DFT results

crystal; symmetry; method; result
hexagonal Ti₄ZnN₃; P6₃/mmc; DFT (PBEsol); "elastic constant C33 321.5 GPa; elastic constant C44 116.0 GPa; Poisson's ratio (Hill average) 0.239"
trigonal V₂W₅C₂N₅; P3m1; DFT (PBEsol); "elastic constant C33 859.1 GPa; elastic constant C44 207.9 GPa; Poisson's ratio (Hill average) 0.238"
MgCo4Ga3; R-3m; DFT (r2SCAN); "elastic constant C33 351.7 GPa; elastic constant C44 93.46 GPa; Poisson's ratio (Hill average) 0.252; longitudinal speed of sound in a polycrystal 6.200 km/s; transverse speed of sound in a polycrystal 3.570 km/s; elastic Debye temperature 518.8 K"
Ti5Pt4Pd; P4/mmm; DFT (PBEsol); "elastic constant C33 345.4 GPa; elastic constant C44 109.1 GPa; Poisson's ratio (Hill average) 0.317; longitudinal speed of sound in a polycrystal 5.106 km/s; transverse speed of sound in a polycrystal 2.645 km/s; elastic Debye temperature 357.8 K"
tetragonal SrCrNiP₂; I4̄m2; DFT (PBEsol); "elastic constant C33 95.28 GPa; elastic constant C44 47.14 GPa; Poisson's ratio (Hill average) 0.250; longitudinal speed of sound in a polycrystal 5.583 km/s; transverse speed of sound in a polycrystal 3.223 km/s; elastic Debye temperature 417.2 K"
CaCuBi; P4/nmm; DFT (r2SCAN); "elastic constant C33 81.08 GPa; elastic constant C44 23.94 GPa; Poisson's ratio (Hill average) 0.278; longitudinal speed of sound in a polycrystal 3.448 km/s; transverse speed of sound in a polycrystal 1.913 km/s; elastic Debye temperature 218.8 K"
AgZn2TlS4; I-42m; DFT (PBEsol); "elastic constant C33 88.31 GPa; elastic constant C44 31.61 GPa; highest zone-centre vibration of the computed cell 305.8 cm⁻¹; Poisson's ratio (Hill average) 0.352; longitudinal speed of sound in a polycrystal 4.232 km/s; transverse speed of sound in a polycrystal 2.025 km/s"
rhombohedral Y₃Se₂; R3̄c; DFT (PBEsol); "elastic constant C33 106.9 GPa; elastic constant C44 20.55 GPa; Poisson's ratio (Hill average) 0.371; longitudinal speed of sound in a polycrystal 4.276 km/s; transverse speed of sound in a polycrystal 1.935 km/s; elastic Debye temperature 218.4 K"
CaRuCoSi2; I-4m2; DFT (PBEsol); "elastic constant C33 177.9 GPa; elastic constant C44 73.33 GPa; Poisson's ratio (Hill average) 0.255; longitudinal speed of sound in a polycrystal 6.417 km/s; transverse speed of sound in a polycrystal 3.677 km/s; elastic Debye temperature 486.4 K"
Ca2RhPd3Ge4; P-4m2; vdW-DF3-opt1; "elastic constant C33 160.1 GPa; elastic constant C44 39.70 GPa; Poisson's ratio (Hill average) 0.353"
trigonal MoZnInF₆; P312; DFT (PBEsol); "elastic constant C33 35.24 GPa; elastic constant C44 10.46 GPa; largest spin moment on one atom 1.916 μB; Poisson's ratio (Hill average) 0.360; longitudinal speed of sound in a polycrystal 3.467 km/s; transverse speed of sound in a polycrystal 1.621 km/s"
rhombohedral Pt₅Cu₃; R3̄m; BEEF-vdW; "elastic constant C33 296.4 GPa; elastic constant C44 54.47 GPa; Poisson's ratio (Hill average) 0.331"
PtNiSi; P4/nmm; DFT (PBEsol); "elastic constant C33 404.9 GPa; elastic constant C44 68.84 GPa; Poisson's ratio (Hill average) 0.356; longitudinal speed of sound in a polycrystal 5.184 km/s; transverse speed of sound in a polycrystal 2.448 km/s; elastic Debye temperature 353.1 K"
hexagonal HfCrP; P6̄2m; DFT (PBEsol); "elastic constant C33 349.0 GPa; elastic constant C44 167.5 GPa; Poisson's ratio (Hill average) 0.247; longitudinal speed of sound in a polycrystal 6.115 km/s; transverse speed of sound in a polycrystal 3.544 km/s; elastic Debye temperature 487.6 K"
Sc3Ru2Al; P4/mmm; DFT (PBEsol); "elastic constant C33 157.2 GPa; elastic constant C44 60.67 GPa; Poisson's ratio (Hill average) 0.285; longitudinal speed of sound in a polycrystal 5.809 km/s; transverse speed of sound in a polycrystal 3.188 km/s; elastic Debye temperature 411.7 K"
rhombohedral In₆Sn; R3̄; DFT (PBEsol); "elastic constant C33 74.32 GPa; elastic constant C44 3.63 GPa; Poisson's ratio (Hill average) 0.435; longitudinal speed of sound in a polycrystal 2.679 km/s; transverse speed of sound in a polycrystal 0.911 km/s; elastic Debye temperature 104.2 K"
trigonal SrCaCu₂P₂; P3̄m1; DFT (PBEsol); "elastic constant C33 99.94 GPa; elastic constant C44 45.96 GPa; Poisson's ratio (Hill average) 0.224; longitudinal speed of sound in a polycrystal 5.649 km/s; transverse speed of sound in a polycrystal 3.371 km/s; elastic Debye temperature 416.9 K"
tetragonal SrRuGa; P4/nmm; DFT (PBEsol); "elastic constant C33 42.07 GPa; elastic constant C44 14.07 GPa; Poisson's ratio (Hill average) 0.276; longitudinal speed of sound in a polycrystal 3.477 km/s; transverse speed of sound in a polycrystal 1.935 km/s; elastic Debye temperature 225.2 K"
hexagonal TaCo₆Ge₆; P6/mmm; DFT (PBEsol); "elastic constant C33 459.4 GPa; elastic constant C44 97.44 GPa; Poisson's ratio (Hill average) 0.265; longitudinal speed of sound in a polycrystal 6.009 km/s; transverse speed of sound in a polycrystal 3.399 km/s; elastic Debye temperature 484.8 K"
YCo4Sn6; I-42m; DFT (PBEsol); "elastic constant C33 213.8 GPa; elastic constant C44 63.69 GPa; Poisson's ratio (Hill average) 0.283; longitudinal speed of sound in a polycrystal 4.791 km/s; transverse speed of sound in a polycrystal 2.635 km/s; elastic Debye temperature 331.1 K"
tetragonal Zr₂Pd₂Cu₂GaAl; P4̄m2; DFT (PBEsol); "elastic constant C33 173.5 GPa; elastic constant C44 49.94 GPa; Poisson's ratio (Hill average) 0.407"
tetragonal WRh₃; I4/mmm; DFT (PBEsol); "elastic constant C33 481.7 GPa; elastic constant C44 209.7 GPa; Poisson's ratio (Hill average) 0.272; longitudinal speed of sound in a polycrystal 6.088 km/s; transverse speed of sound in a polycrystal 3.409 km/s; elastic Debye temperature 469.7 K"
rhombohedral LaAgAl₄Ge₂; R3̄m; DFT (PBEsol); "elastic constant C33 143.5 GPa; elastic constant C44 40.19 GPa; Poisson's ratio (Hill average) 0.278; longitudinal speed of sound in a polycrystal 5.237 km/s; transverse speed of sound in a polycrystal 2.905 km/s; elastic Debye temperature 351.8 K"
Sc4HfNi5; P4/mmm; DFT (PBEsol); "elastic constant C33 196.8 GPa; elastic constant C44 51.54 GPa; Poisson's ratio (Hill average) 0.314; longitudinal speed of sound in a polycrystal 5.242 km/s; transverse speed of sound in a polycrystal 2.731 km/s; elastic Debye temperature 366.1 K"